Computed values

ScZnZr2 (space group I4/mmm, no. 139)
functional: r2SCAN meta-GGA
interband ε2 (0.5 eV): 91
interband ε2 (0.75 eV): 56
interband ε2 (1 eV): 45
interband ε2 (1.25 eV): 35
interband ε2 (1.5 eV): 27
interband ε2 (2 eV): 17

LaNiSb3 (space group Pbcm)
functional: r2SCAN meta-GGA
interband ε2 (3 eV): 13
interband ε2 (5 eV): 9.1

AgO6Te2 (space group P-31m, no. 162)
functional: r2SCAN meta-GGA
interband ε2 (0.5 eV): 0.00
interband ε2 (0.75 eV): 0.01
interband ε2 (1 eV): 0.51
interband ε2 (1.25 eV): 0.53
interband ε2 (1.5 eV): 0.19
interband ε2 (2 eV): 1.6

Au2GeLa2Sn (space group P3m1, no. 156)
functional: r2SCAN meta-GGA
interband ε2 (3 eV): 12
interband ε2 (5 eV): 9.7

Ca4InAl (space group C2/c)
functional: r2SCAN meta-GGA
interband ε2 (0.5 eV): 45
interband ε2 (0.75 eV): 49
interband ε2 (1 eV): 41
interband ε2 (1.25 eV): 31
interband ε2 (1.5 eV): 24
interband ε2 (2 eV): 11

La2PdRh4Sn3 (space group P-4m2, no. 115)
functional: r2SCAN meta-GGA
interband ε2 (3 eV): 13
interband ε2 (5 eV): 6.8

AgMnS2 (space group P63/mmc, no. 194)
functional: r2SCAN meta-GGA
interband ε2 (0.5 eV): 21
interband ε2 (0.75 eV): 3.8
interband ε2 (1 eV): 2.7
interband ε2 (1.25 eV): 4.2
interband ε2 (1.5 eV): 4.2
interband ε2 (2 eV): 5.8

ordered LaTe0.8S0.2 (space group I4/mmm, no. 139)
functional: r²SCAN+rVV10
interband ε2 (3 eV): 2.3
interband ε2 (5 eV): 9.3

GaGeSc (space group Cmcm, no. 63)
functional: r2SCAN meta-GGA
interband ε2 (0.5 eV): 75
interband ε2 (0.75 eV): 56
interband ε2 (1 eV): 39
interband ε2 (1.25 eV): 28
interband ε2 (1.5 eV): 24
interband ε2 (2 eV): 21

ScSi2Y2 (space group P4/mbm, no. 127)
functional: r2SCAN meta-GGA
interband ε2 (0.5 eV): 22
interband ε2 (0.75 eV): 17
interband ε2 (1 eV): 18
interband ε2 (1.25 eV): 25
interband ε2 (1.5 eV): 20
interband ε2 (2 eV): 17

MgPdPt14 (space group P4/mmm, no. 123)
functional: r2SCAN meta-GGA
interband ε2 (0.5 eV): 167
interband ε2 (0.75 eV): 76
interband ε2 (1 eV): 51
interband ε2 (1.25 eV): 41
interband ε2 (1.5 eV): 31
interband ε2 (2 eV): 19

Rh2Si2Yb (space group I4/mmm, no. 139)
functional: r2SCAN meta-GGA
interband ε2 (0.5 eV): 62
interband ε2 (0.75 eV): 50
interband ε2 (1 eV): 31
interband ε2 (1.25 eV): 34
interband ε2 (1.5 eV): 22
interband ε2 (2 eV): 16